{"compound": "Pt14IrMoS16", "space_group": "Cm", "method": "DFT (r2SCAN)", "ρ_calc [g/cm3]": 10.58, "energy relative to competing phases [meV atom⁻¹]": 98, "atomisation energy per atom [eV atom⁻¹]": 4.83}
{"compound": "needle-like strontium hafnium selenide", "method": "DFT (r2SCAN)", "ρ_calc [g/cm3]": 6.32, "energy relative to competing phases [meV atom⁻¹]": 33, "atomisation energy per atom [eV atom⁻¹]": 5.00}
{"compound": "chalcopyrite beryllium silicon nitride", "space_group": "I-42d, No. 122", "method": "DD-r2SCANH", "theoretical band gap [eV]": 5.9}
{"compound": "Nb3Ca2Ge4", "space_group": "P41212, No. 92", "method": "DFT (r2SCAN)", "remark": "the magnetic order is undecided", "magnetic moment per atom [μB/atom]": 0.1}
{"compound": "In4Zr5C4(0001) surface", "space_group": "P-3m1, No. 164", "method": "DFT (r2SCAN)", "work function [eV]": 4.2}
{"compound": "Bi11GdGe12Te36", "space_group": "C2, No. 5", "method": "hybrid DFT (HSE06)", "theoretical band gap [eV]": 0.7}
{"compound": "LaTa2W2O11Cl2", "space_group": "I4/mmm", "method": "r2SCAN+D4", "remark": "the magnetic order is undecided", "highest magnetic moment on any atom [Bohr magnetons]": 0.13, "saturation magnetisation μ_0M_s [T]": 0.03, "magnitude of the spin polarization at the Fermi level [%]": 78}
{"compound": "Rb6K2Na3InAl4F24", "space_group": "R-3m", "method": "DFT (r2SCAN)", "magnetic moment per atom [μB/atom]": 0.0}
{"compound": "Al2CaSiO6", "space_group": "C2, No. 5", "method": "hybrid DFT (HSE06)", "theoretical smallest direct gap [eV]": 6.57}
{"compound": "Mg23Tb6", "space_group": "Fm-3m, No. 225", "system": "compare: mixture", "method": "DFT-LDA", "remark": "4f levels left out", "LDA equilibrium volume [A^3/atom]": 23.34, "LDA formation energy [eV atom⁻¹]": -0.034}
{"compound": "Sc3SiB6", "space_group": "Cmcm", "method": "DFT (r2SCAN)", "modulus of rigidity [GPa]": 158, "elastic modulus (E) [GPa]": 364}
{"compound": "SiB5CP5", "space_group": "P3m1, No. 156", "method": "r2SCAN+rVV10", "cell volume per atom [A^3/atom]": 11}
{"compound": "BiTlCs2S3", "space_group": "P-1, No. 2", "method": "r2SCAN+rVV10", "B0 [GPa]": 13}
{"compound": "Nb5C4N", "space_group": "I4/m, No. 87", "method": "DFT (r2SCAN)", "cell volume per atom [A^3/atom]": 11}
{"compound": "Nb5N6(11-22) surface", "space_group": "P63/mcm, No. 193", "method": "DFT (r2SCAN)", "surface formation energy [J/m^2]": 2.1}
{"compound": "Pt3In5", "space_group": "I4/m", "method": "DFT (r2SCAN)", "magnetic moment per atom [μB/atom]": 0.0}
{"compound": "wurtzite-stannite copper zinc silicon selenide", "system": "H interstitial", "method": "r2SCAN, against HSE06's band edges", "donor CTL below the CB minimum [eV]": 1.00, "acceptor transition level relative to the valence band maximum [eV]": 0.67, "depth of the defect's deepest level from the nearer band edge [eV]": 0.67, "formation energy of interstitial H⁺ with the Fermi level at the valence band maximum [eV]": 1.26}
{"compound": "NbMnYCaO6", "space_group": "Pc, No. 7", "method": "hybrid DFT (HSE06)", "theoretical band gap [eV]": 3.4}
{"compound": "MgHfIr2", "space_group": "Fm-3m", "method": "DFT (r2SCAN)", "magnetic moment per atom [μB/atom]": 0.0}
{"compound": "TiScO3(120) surface", "space_group": "Pnma, No. 62", "method": "DFT (r2SCAN)", "surface formation energy [J/m^2]": 1.4}
{"compound": "Mg11Mn6Fe6O32", "space_group": "R32", "method": "r2SCAN+U", "highest magnetic moment on any atom [Bohr magnetons]": 4.00, "saturation magnetisation μ_0M_s [T]": 0.24, "ferromagnetic stabilization energy relative to the lowest competing magnetic order [meV per magnetic atom]": -3}
{"compound": "Ba6GeO2", "space_group": "C2/m, No. 12", "method": "r2SCAN+rVV10", "ΔHf [eV atom⁻¹]": -1.4}
{"compound": "Zr3Sc2Ge5", "space_group": "Cmcm, No. 63", "method": "DFT (r2SCAN)", "magnetic moment per atom [μB/atom]": 0.0}
{"compound": "B20 osmium monosilicide", "measured": "formation enthalpy -65.2 kJ/mol (298 K)", "method": "DFT (r2SCAN)", "ΔHf [eV atom⁻¹]": -0.4}